Crystal  Space group  Case  Functional  Remark  Formation enthalpy [eV]
orthorhombic Sr3Pd  No. 63  neutral oxygen interstitial defect (O_i), 24-atom cell, Pd-rich  HSE  doubtful: it includes the strain energy of another functional's geometry  -4.59
trigonal Pb6SSe2Te3  No. 156  neutral selenium antisite on the tellurium site (Se_Te) (site 1 of 3), 36-atom cell, from the pure elements  r²SCAN  -  -0.32
orthorhombic SnSi3CGe3  No. 25  neutral vacant carbon site (Va_C), 32-atom cell, from the pure elements  HSE  doubtful: it includes the strain energy of another functional's geometry  0.49
hexagonal MoVS3Te  No. 187  neutral sulfur antisite on the tellurium site (S_Te), 36-atom cell, from the pure elements  r2SCAN+D3(BJ)  -  -1.61
monoclinic Ta2Nb6AsP7  No. 6  neutral vacant niobium site (Va_Nb) (site 6 of 6), 32-atom cell, from the pure elements  PET-MAD-S 1.6+D3(BJ) (machine-learned potential)  -  3.55
tetragonal ZrTa3C4  No. 139  neutral vacant zirconium site (Va_Zr), 32-atom cell, from the pure elements  PET-OMat-S (machine-learned potential)  -  5.01
TiAgCuAl  P4mm  neutral Cu-on-Ti antisite, 32-atom cell, from the pure elements  GGA-PBEsol  doubtful  0.54
Zr2FeSi2  C2/m  neutral C interstitial, 30-atom cell, from the pure elements  GGA-PBEsol  -  0.76
monoclinic La2WO6  No. 14  neutral vacant lanthanum site (Va_La), 36-atom cell, from the pure elements  r²SCAN  -  13.14
orthorhombic ZrTiTa2Si8  No. 38  neutral vacant silicon site (Va_Si) (next to 4 Si, 2 Ta and 2 Ti), 36-atom cell, from the pure elements  AM05  doubtful: it includes the strain energy of another functional's geometry  0.97
triclinic Cd6ZnSe3Te4  No. 1  neutral selenium antisite on the tellurium site (Se_Te) (site 2 of 4), 28-atom cell, from the pure elements  GGA-PBEsol  -  -0.39
cubic PtAu7  No. 225  neutral vacant platinum site (Va_Pt), 32-atom cell, Au-rich  HSE  doubtful: it includes the strain energy of another functional's geometry  0.95
trigonal Sn6GeSi5  No. 156  neutral fluorine interstitial defect (F_i), 36-atom cell, from the pure elements  r2SCAN+rVV10  -  -2.74
SrB2MnO6  R-3  neutral O vacancy, 40-atom cell, from the pure elements  HSE  -  1.30
monoclinic Ca2Mg3Au2Ga  No. 8  neutral vacant gold site (Va_Au) (next to 3 Ca, 1 Ga and 5 Mg), 48-atom cell, from the pure elements  TM  doubtful: it includes the strain energy of another functional's geometry  1.85
monoclinic Ga2Al2PAs3  No. 8  neutral vacant gallium site (Va_Ga) (site 3 of 3), 32-atom cell, from the pure elements  DFT-LDA  doubtful: it includes the strain energy of another functional's geometry  3.97
Se  P212121  neutral Se interstitial, 32-atom cell, from the pure elements  HSE06+D3(BJ)  doubtful: it includes the strain energy of another functional's geometry  0.08
tetragonal Cs2Lu2Bi2S  No. 139  neutral vacant sulfur site (Va_S), 35-atom cell, from the pure elements  r2SCAN+SOC  doubtful: it includes the strain energy of another functional's geometry  4.79
CuIn2Se3Cl  P1  neutral Cl vacancy, 35-atom cell, from the pure elements  r²SCAN  -  2.94
monoclinic ScCu9In2  No. 12  neutral vacant copper site (Va_Cu) (site 3 of 3), 36-atom cell, from the pure elements  r²SCAN  -  1.01
Sr4CaAl9  R-3m  neutral Ca interstitial, 28-atom cell, from the pure elements  MACE-MPA-0 (machine-learned potential)  -  0.40
Sc7As2Te2  Imm2  neutral As vacancy, 33-atom cell, from the pure elements  BEEF-vdW  doubtful: it includes the strain energy of another functional's geometry  3.69
tetragonal V3W2Al  No. 123  neutral tungsten antisite on the aluminum site (W_Al), 24-atom cell, from the pure elements  r²SCAN  -  0.70
MoO3  Pnna  neutral Li interstitial, 32-atom cell, Mo-rich  TM  doubtful: it includes the strain energy of another functional's geometry  -2.45